DFT results

Q: What does r2SCAN+rVV10 give for the reaction Ru(dmpd)2 → C14H21Ru* + H* (by C-H scission; Ru(dmpd)2 = bis(2,4-dimethylpentadienyl)ruthenium) at a full inhibitor layer of acetylacetone (enol) (bound by Hacac → C5H7O2* + ½ H2; 2.5 per nm²), less one molecule per cell, on bare Ru(0001) (1.57 nm² cell) (remark: not checked against measurements)?
A: The ΔETS (vs. separated reactants) is -0.26 eV, the transition-state energy relative to the adsorbed state is 0.83 eV, the shift of the transition-state energy by the inhibitor, inhibited less uninhibited surface, each at its best site is 3.39 eV and the reaction energy from the separated reactants to the adsorbed products is -0.91 eV.

Task: estimate the rev-vdW-DF2//r2SCAN+rVV10 result for the reaction O-Zr(C5H5)(NMe2)2* + O3 → O-Zr(NMe2)2(C5H5O3)* (oxidant's insertion; following O-H* + ZrCp(NMe2)3 → O-Zr(C5H5)(NMe2)2* + HNMe2; the grafted Zr is bonded to one O of the surface) on OH-terminated α-cristobalite SiO2(101), 4.9 single SiOH/nm² (surface cell area 1.63 nm²) (remark: not checked against measurements; one determinant describes ozone poorly).
Answer: relative energy of the transition state (zero = separated reactants) -0.21 eV and activation energy for the back reaction 0.47 eV

Q: What does rev-vdW-DF2//r2SCAN+rVV10 give for the reaction O-H* + MoF6 → O-MoF5* + HF at a full inhibitor layer of bis(dimethylamino)dimethylsilane (bound by SiMe2(NMe2)2 + H* → SiC4H12N* + C2H7N; 1.8 per nm²) on amorphous Al2O3 with 7.2 OH per nm² (1.11 nm² cell) (remark: not checked against measurements; one patch of a glass that a learned potential made; the slab has a lower form; the top may be a constrained point on the way into the layer)?
A: The ΔETS (vs. separated reactants) is 0.15 eV and the shift of the transition-state energy by the inhibitor, inhibited less uninhibited surface, each at its best site is 0.99 eV.

Q: What does rev-vdW-DF2//r2SCAN+rVV10 give for the reaction N-H* + Ru(tmm)(CO)3 → N-Ru(CO)3(tmm·H)* (Ru(tmm)(CO)3 = tricarbonyl(trimethylenemethane)ruthenium) at a full inhibitor layer of CF3COOH (bound by CF3COOH + NH2* → C2O2F3* + NH3; 3.4 per nm²), less one molecule per cell, on a-Si3N4 with 4.3 NH2/nm² and 4.3 NH/nm² (1.16 nm² surface unit cell) (remark: not checked against measurements; from a constrained structure, not a true saddle; its edge-sharing tetrahedra may be unusually reactive; one patch of a glass that a learned potential made; the slab has a lower form; the true top may be higher)?
A: The ΔETS (vs. separated reactants) is 0.63 eV, the transition-state energy relative to the adsorbed state is 1.23 eV and the shift of the transition-state energy by the inhibitor, inhibited less uninhibited surface, each at its best site is 0.24 eV.

Q: What does optB88-vdW//r2SCAN+rVV10 give for the reaction Ru(tmm)(CO)3 → C7H5O3Ru* + H* (by C-H scission; Ru(tmm)(CO)3 = tricarbonyl(trimethylenemethane)ruthenium) at a full inhibitor layer of acetylacetone (enol) (bound by Hacac → C5H7O2* + ½ H2; 2.7 per nm²) on bare W(110) (1.48 nm² cell) (remark: not checked against measurements; the top may be a constrained point on the way into the layer)?
A: The ΔETS (vs. separated reactants) is 2.28 eV and the shift of the transition-state energy by the inhibitor, inhibited less uninhibited surface, each at its best site is 6.86 eV.